Ba4NaNb3S12 (P1); r²SCAN+rVV10; crystal density: 3.42 g/cm3; cohesive energy of the solid: 5.05 eV atom⁻¹